Simulation summary

compound  symmetry  functional  remark  enthalpy of mixing ΔH_mix from the P-1 end members AuN2Te and AuN2Se [meV per atom]
Au2N4TeSe  P1  PBEsol+D3  doubtful: it includes the strain energy of another functional's geometry  1.247